First-principles data

r2SCAN+rVV10 gives a cluster of 6 Zn atoms on α-cristobalite SiO2(101) terminated by 2.4 OSi(CH3)3 and 2.4 OH groups per square nanometer (most favorable adsorption geometry found, cluster unreacted with the surface) (remark: this method missed its lab check; may include a change of the surface itself; an atom lies within the surface) a formation energy per atom relative to the bulk metal of 1.20 eV, an average energy per atom needed to remove all atoms of the cluster from the surface to vacuum as free atoms of 0.49 eV, a ΔE of fission into supported clusters of size 4 and 2 of 0.66 eV and a ΔE of fission into supported clusters of size 3 and 3 of 0.96 eV. r2SCAN+rVV10 predicts that a 6-atom Re cluster on monolayer WS2 (lowest form found, unreacted with the surface) (remark: this method missed its lab check) has a formation energy per atom relative to the bulk metal of 3.31 eV and an average energy per atom needed to remove all atoms of the cluster from the surface to vacuum as free atoms of 4.65 eV. PBEsol gives a 5-atom Au cluster on bare InP(110) (lowest form found, unreacted with the surface) (remark: the same calculation in r2SCAN+rVV10 missed its lab check; may include a change of the surface itself; rests on an intact structure that is metastable against reacting with the surface; the flat form isn't level) a formation energy per atom relative to the bulk metal of 0.55 eV, an average energy per atom needed to remove all atoms of the cluster from the surface to vacuum as free atoms of 3.18 eV and a ΔE of fission into supported clusters of size 3 and 2 of -0.02 eV. r2SCAN+rVV10 predicts that a 2-atom Pd cluster on TiN(111), with a full layer of O in the places of the next N (lowest form found, unreacted with the surface) (remark: this method missed its lab check; this method wrongly makes the bulk metal magnetic; an idealized termination) has a formation energy per atom relative to the bulk metal of 2.48 eV. r2SCAN+rVV10 gives a 6-atom Rh cluster on the β-Si3N4(10-10) surface terminated by 4.5 NH2 and 4.5 NH per nm² (most favorable adsorption geometry found, cluster unreacted with the surface) (remark: this method missed its lab check; may include a change of the surface itself; an atom lies within the surface) a formation energy per atom relative to the bulk metal of 2.21 eV, an average energy per atom needed to remove all atoms of the cluster from the surface to vacuum as free atoms of 3.58 eV, a ΔE of fission into supported clusters of size 4 and 2 of 3.41 eV and a ΔE of fission into supported clusters of size 3 and 3 of 3.83 eV.